Simulation summary

crystal; space group; functional; enthalpy of formation [eV/atom]; observed
Y2PdCu3; Fmmm; DFT (r2SCAN); -0.41; -
trigonal Ga₂Pd₂TiMg; P3̄m1; DFT (r2SCAN); -0.59; -
orthorhombic CuK₂GeBr₅; Cmc2₁; r2SCAN+rVV10; -1.15; -
monoclinic InSc₂Na₃Se₆; C2/m; DFT (r2SCAN); -1.55; -
orthorhombic Mn₂C; Pnnm; DFT (r2SCAN); -0.08; -
hexagonal FeRe₄Hf₉; P6₃/mmc; DFT (r2SCAN); -0.28; -
cubic UTlF₆; Fm3̄m; r2SCAN+U; -3.33; -
La3GaSb; P21/m; r2SCAN+rVV10; -0.90; -
Sr5Ca3Mn6Fe2O24; Pm; r2SCAN+U; -2.43; -
orthorhombic Ru₃MoNb₄; Pmmm; DFT (r2SCAN); -0.26; -
orthorhombic NbIBr₃; Immm; r2SCAN+rVV10; -0.94; -
orthorhombic HfSr₇N₆; Pbcn; DFT (r2SCAN); -0.96; -
orthorhombic RuSb₂Te; Immm; r2SCAN+rVV10; -0.25; -
rhombohedral AcKTe₂; R3̄m; r2SCAN+rVV10; -1.76; -
monoclinic Au₂Cu₂Ge; C2/m; DFT (r2SCAN); 0.09; -
Ti6CoAs2; P-62m; DFT (r2SCAN); -0.72; -
orthorhombic Au₂CoLa₅N; Cmc2₁; DFT (r2SCAN); -0.72; -
monoclinic C₁₆H₁₀N₄O₅; C2/c; r2SCAN+rVV10; -0.25; -
orthorhombic AuBa; Pnma; DFT (r2SCAN); -0.79; -
tetragonal CrLi₆Br₈; I4/mmm; r2SCAN+U; -1.58; -
orthorhombic Mg₅La₄Ge₆; Cmc2₁; DFT (r2SCAN); -0.75; -
monoclinic InMg₂Ba₈; C2/m; DFT (r2SCAN); -0.13; -
triclinic Zn₂Ag₂F₇; P1̄; DFT (r2SCAN); -1.91; -
Mg3PuZr2N6; C2/m; DFT (r2SCAN); -1.46; -
Ba2Au3Al5; Ibam; DFT (r2SCAN); -0.56; -
BaCO3; C2/m; DFT (r2SCAN); -2.42; BaCO3 (witherite, Pnma): formation enthalpy = -1216.3 kJ/mol, or -2.5212 eV/atom (298 K)
tetragonal ordered NiGa₀.₇₅Al₀.₂₅; P4/mmm; DFT (r2SCAN); -0.44; -
monoclinic CoLiNa₃TeO₆; C2; r2SCAN+U; -1.76; -
orthorhombic AgMgCa; Pnma; DFT (r2SCAN); -0.27; -
BaIr3Zn2; P6/mmm; DFT (r2SCAN); -0.24; -
monoclinic Np₂BrCl₈; C2/m; r2SCAN+rVV10; -1.88; -
monoclinic Co₂Sr₂CP₂; C2/m; DFT (r2SCAN); -0.62; -